We ran PBEsol on r2SCAN geometries on an extra Re atom in amorphous Cu50Ta50 (relaxed from the largest voids, mean over sites) (remark: not checked against measurements; a learned potential made the glass; other atoms move most in some hops) and found that its solution energy at the easiest hop's saddle (against bulk Re) is 2.09 eV.

When interstitial Y in amorphous TiN (largest-void insertion with ionic relaxation, mean of the per-site values) is calculated with PBEsol on r2SCAN geometries (remark: the same calculation in r2SCAN missed its lab check; a learned potential made the glass; an estimate, as the glass settled further at some sites; single hops understate the barrier to diffusion), the solution energy at the easiest hop's saddle (against bulk Y) is 1.41 eV.

When interstitial Na in amorphous Ta2N (largest-void insertion with ionic relaxation, mean of the per-site values) is calculated with PBEsol on r2SCAN geometries (remark: the same calculation in r2SCAN missed its lab check; a learned potential made the glass; the glass settled further at some sites; a lower path may be missing; an estimate, as the glass settled further at some sites; single hops understate the barrier to diffusion), the solution energy at the easiest hop's saddle (against bulk Na) is 4.23 eV.

We ran PBEsol on r2SCAN geometries on an extra Ru atom in amorphous W2N (relaxed from the largest voids, mean over sites) (remark: the same calculation in r2SCAN missed its lab check; a learned potential made the glass; a lower path may be missing; an estimate, as the glass settled further at some sites; single hops understate the barrier to diffusion) and found that its solution energy at the easiest hop's saddle (against bulk Ru) is 2.12 eV.